Simulation summary

We ran HSE06 hybrid DFT on the Al–Si complex (Al<sub>Si</sub>–Si<sub>C</sub>) in 4H-carborundum in P6<sub>3</sub>mc (global-minimum configuration found for each charge state) (remark: the pair may not be bound; not checked against measurements) and found that its hydrostatic strain-induced shift in formation energy for charge state q = -1 at ΔV/V = -1.5%, with E<sub>F</sub> at the valence band maximum is 408 meV, its hydrostatic strain-induced shift in formation energy for charge state q = -1 at ΔV/V = +1.5%, with E<sub>F</sub> at the valence band maximum is -401 meV, its strain-induced shift in formation energy under -2% in-plane biaxial strain on (001), q = -1, E<sub>F</sub> = E<sub>VBM</sub> is 968 meV, its strain-induced shift in formation energy under +2% in-plane biaxial strain on (001), q = -1, E<sub>F</sub> = E<sub>VBM</sub> is -1109 meV, its change in defect formation energy at -1% strain under uniaxial stress along [100], charge state -1, Fermi level at the VBM is 135 meV and its change in defect formation energy at +1% strain under uniaxial stress along [100], charge state -1, Fermi level at the VBM is -242 meV.